Computed values

Compound; Symmetry; System; Method; Remark; Result
In2SeS; P3m1; -; optB86b-vdW; -; "density 4.36 g/cm³; energy above competing phases 122 meV/atom"
Rb3GaSb2; Ibam, #72; -; r2SCAN+rVV10; -; "shear modulus 8 GPa; Young's modulus 21 GPa"
Zr3O3N2; Cmcm, #63; -; HSE06 with spin-orbit coupling where it matters, over all directions; -; mean electron mass 0.94 electron masses
ScCoAl5; P4/mmm, #123; -; r²SCAN; -; net moment 0.00 μB per atom
CuCd2GaS4; Cm, #8; -; r²SCAN; -; "density 4.62 g/cm³; energy above competing phases 74 meV/atom; cohesive energy 3.27 eV/atom"
CaSmAlO4; I4mm, #107; -; r²SCAN; -; "density 5.81 g/cm³; energy above competing phases 7 meV/atom"
orthorhombic Ni2Si; -; Co interstitial (Co_i); LDA; -; "binding energy of one added Co atom -3.10 eV; volume that one added Co atom takes up 16.6 Å³; change of the cell's net moment with one Co atom added 0.00 μB"
tetragonal DyNbO4; -; C interstitial (C_i); r2SCAN, against HSE06's band edges; 4f levels left out; "defect's donor level, below the conduction-band bottom 2.04 eV; defect's acceptor level, above the valence-band top 3.67 eV; defect's deepest level, from the nearer band edge 2.48 eV"
Zn2InGaO5; R3m; -; r²SCAN; -; volume 11.7 Å³ per atom
ErNiIr; Imma; -; r²SCAN; -; "shear modulus 69 GPa; Young's modulus 182 GPa"
Sr7YbCu16Si8Se32; C2; -; r²SCAN; -; "density 5.04 g/cm³; energy above competing phases 43 meV/atom; cohesive energy 3.89 eV/atom"
BaMgNi; P2_1/m, #11; -; r2SCAN+rVV10; -; volume 29.7 Å³ per atom
Zn4TeSe3; R3m, #160; -; r2SCAN+rVV10; -; energy of formation -0.73 eV per atom
K2SiTe5; I4/mcm; -; r²SCAN; -; bulk modulus 19 GPa
(1 1 1) BaAu2Sb2 surface; P2_1/m, #11; -; r2SCAN+rVV10; -; work function 3.90 eV
Y2InS; P6_3/mmc, #194; -; r²SCAN; -; energy of formation -1.41 eV per atom
RaMg2Pt; Cmcm; -; r2SCAN+rVV10; -; bulk modulus 38 GPa
HgGa2O4; Fd-3m, #227; -; r²SCAN; -; volume 11.7 Å³ per atom
Tl6PbI8; Fm-3m, #225; -; r2SCANh; -; net moment 0.00 μB per atom
(1 0 0) Rb2Pt(CN)4 surface; Imma, #74; -; r²SCAN; -; surface energy 0.21 J/m²
(11-21) CaAg2Al3 surface; P6/mmm, #191; -; r²SCAN; -; work function 4.07 eV
(0 1 0) Nb5Mo5Si6 surface; Cm, #8; -; RPBE; -; adsorption energy of CO by RPBE -2.145 eV
Ti5TaCo4; P4/mmm; -; r²SCAN; -; bulk modulus 158 GPa
Sb3AsTe6; P21/m; -; r2SCAN+rVV10; -; "density 5.96 g/cm³; energy above competing phases 42 meV/atom; cohesive energy 2.70 eV/atom"
MgNiSi2O6; C2/c, #15; neutral O-site vacancy (VO); r2SCAN+U; -; change of the net moment by a vacancy 0.00 μB
(0001) Mn3Fe2Si3 surface; P6_3/mcm, #193; -; RPBE; -; adsorption energy of H by RPBE -0.619 eV
Zr4GaC3; P63/mmc; -; r²SCAN; -; "shear modulus 125 GPa; Young's modulus 300 GPa"
(1 0 0) Cu9Al27BiAs17Se18 surface; Pmm2, #25; -; r²SCAN; -; surface energy 0.71 J/m²
(1 1 3) Pd5TlAs surface; P4/mmm, #123; -; r²SCAN; -; surface energy 1.28 J/m²
Fe3N; C2221; -; r²SCAN; -; computed band gap 0.00 eV
In; Fm-3m; -; r²SCAN; -; energy of formation 0.00 eV per atom
Sc3RhO6; R-3, #148; -; HSE06; -; "computed least direct gap 3.85 eV; computed band gap with spin-orbit coupling 3.84 eV"